Simulation summary

[r2SCAN shifted to the HSE06 gap] Sr2PdRhO6 (C2/m): n(0) = 3.95, electronic contribution to the dielectric constant = 15.6, n(589 nm) = 4.17, long-wavelength birefringence = 0.523, 589 nm birefringence = 0.521, direct absorption edge (α = 1 μm⁻¹) = 1.34 eV
[r2SCAN shifted to the HSE06 gap] KAsBrF3 (P-1): n(0) = 1.72, electronic contribution to the dielectric constant = 2.95, n(589 nm) = 1.76, long-wavelength birefringence = 0.182, 589 nm birefringence = 0.212, Abbe number = 26
[r2SCAN shifted to the HSE06 gap] K2TiO3 (Cmcm): n(0) = 1.78, electronic contribution to the dielectric constant = 3.18, n(589 nm) = 1.81, long-wavelength birefringence = 0.067, 589 nm birefringence = 0.071, Abbe number = 36
[r2SCAN shifted to the HSE06 gap] Ca2HgO2Cl2 (C2/m): n(0) = 1.81, electronic contribution to the dielectric constant = 3.29, n(589 nm) = 1.84, long-wavelength birefringence = 0.107, 589 nm birefringence = 0.118, Abbe number = 37
[r2SCAN+rVV10 shifted to the HSE06 gap] CmIBr2 (C2/m): n(0) = 1.91, electronic contribution to the dielectric constant = 3.66, n(589 nm) = 1.96, long-wavelength birefringence = 0.064, 589 nm birefringence = 0.075, Abbe number = 26
[r2SCAN shifted to the HSE06 gap] Rb3TlBe2F8 (P-3m1): n(0) = 1.49, electronic contribution to the dielectric constant = 2.21, n(589 nm) = 1.50, long-wavelength birefringence = 0.002, 589 nm birefringence = 0.000, Abbe number = 53
[r2SCAN+U shifted to the HSE06 gap] Ni9O10 (P-1): n(0) = 2.44, electronic contribution to the dielectric constant = 5.95, n(589 nm) = 2.93, long-wavelength birefringence = 0.287, 589 nm birefringence = 0.812, direct absorption edge (α = 1 μm⁻¹) = 2.00 eV
[r2SCAN+rVV10 shifted to the HSE06 gap] AgScTe2 (P2/m): n(0) = 3.19, electronic contribution to the dielectric constant = 10.2, n(589 nm) = 3.85, long-wavelength birefringence = 0.041, 589 nm birefringence = 0.480, direct absorption edge (α = 1 μm⁻¹) = 1.65 eV
[r2SCAN+rVV10 shifted to the HSE06 gap] C17H20Br2O (P21): n(0) = 1.73, electronic contribution to the dielectric constant = 2.99, n(589 nm) = 1.76, long-wavelength birefringence = 0.140, 589 nm birefringence = 0.157, Abbe number = 32
[r2SCAN+rVV10 shifted to the HSE06 gap] Rb3At2Br (Immm): n(0) = 1.73, electronic contribution to the dielectric constant = 3.01, n(589 nm) = 1.78, long-wavelength birefringence = 0.004, 589 nm birefringence = 0.004, Abbe number = 23
[r2SCAN+rVV10 shifted to the HSE06 gap] C10H28Cl4N4O4 (P-1): n(0) = 1.60, electronic contribution to the dielectric constant = 2.57, n(589 nm) = 1.62, long-wavelength birefringence = 0.025, 589 nm birefringence = 0.026, Abbe number = 62
[r2SCAN shifted to the HSE06 gap] NpO(SO4) (C2/c): n(0) = 1.75, electronic contribution to the dielectric constant = 3.05, n(589 nm) = 1.79, long-wavelength birefringence = 0.287, 589 nm birefringence = 0.347, Abbe number = 20